Computed values

formula	case	theory	remark	log10 of the net turnover frequency in s⁻¹ at 150 °C, neglecting competing reactions	log10 of the net turnover frequency in s⁻¹ at 250 °C, neglecting competing reactions	log10 of the net turnover frequency in s⁻¹ at 350 °C, neglecting competing reactions
amorphous Si3N4 surface with 4.3 NH2 nm⁻² and 4.3 NH nm⁻²	reaction [CH3O3S]* + Mo(CO)6 → [CH3O3S]Mo(CO)5* + CO at a full inhibitor layer of methanesulfonic acid (bound by MeSO3H + NH2* → CH3SO3* + NH3; 3.4 per nm²), less one molecule per cell,, cell footprint 1.16 nm², gas pressure set to 10 Pa	transition-state theory on r2SCAN+rVV10	not checked against measurements; its edge-sharing tetrahedra may be unusually reactive; one patch of a glass that a learned potential made; the slab has a lower form; with estimated vibrations	-11.4	-9.2	-7.6
amorphous SiO2 with 4.1×10¹⁴ OH/cm²	reaction [C5H9O2]* + HfCl4 → Cl* + [C5H9O2]HfCl3 at a full inhibitor layer of pivalic acid (bound by tBuCOOH + OH* → C5H9O2* + H2O; 2.8 per nm²), less one molecule per cell,, cell footprint 1.45 nm², gas pressure set to 10 Pa	transition-state theory on HSE06-D3(BJ)//r2SCAN+rVV10	not checked against measurements; one patch of a glass that a learned potential made; the slab has a lower form; with estimated vibrations	-7.4	-4.5	-3.8